DFT results

We ran HSEsol on tetragonal LiMgBN2(100) surface [No. 119] (t_film = 7.6 Å) and found that its ionization potential is 5.55 eV.
When monoclinic CaMgF4(010) surface [No. 15] (t_film = 10.8 Å) is calculated with HISS, the ionization potential is 11.69 eV.
We ran HSE12 on alpha-cristobalite beryllium fluoride(001) surface [No. 92] (t_film = 6.6 Å) and found that its ionization potential is 11.50 eV.
We ran r2SCAN+rVV10 on orthorhombic Hf2ZrCoCu2Al3(110) surface [No. 38] (t_film = 3.7 Å) and found that its ionization potential is 4.06 eV.
We ran HSE06 on trigonal BaZn2Sb2(11-20) surface [No. 164] (t_film = 9.1 Å) and found that its ionization potential is 3.82 eV.
When a neutral As-on-Sb antisite defect (As_{Sb}) in a sheet of SbAsO3 (30-atom simulation cell) is calculated with HISS (remark: doubtful), the ionization potential is 7.14 eV.
When cubic ordered Rb0.5K0.5Cl(110) surface [No. 225] (t_film = 10.8 Å) is calculated with r²SCAN, the ionization potential is 5.79 eV.
We ran HSE06 on tetragonal NaAlSe2(110) surface [No. 122] (t_film = 7.0 Å) and found that its ionization potential is 6.01 eV.
When the (101) surface of Zr2BiO2 [I4/mmm] (7.1 Å film) is calculated with HSE06, the ionization potential is 2.71 eV.
We ran HSEsol on tetragonal ordered Mg0.25Cd0.25Zn0.5O(100) surface [No. 119] (t_film = 4.4 Å) and found that its ionization potential is 5.45 eV.
When the (110) surface of Al2SiS [I-42d] (15.7 Å film) is calculated with r2SCAN+D4, the ionization potential is 5.27 eV.
We ran PBEsol on orthorhombic zinc selenide(100) surface [No. 59] (t_film = 4.0 Å) and found that its ionization potential is 6.05 eV. Experiment gives ZnSe (F-43m) an ionisation energy of 6.82 eV (vacuum-cleaved surface).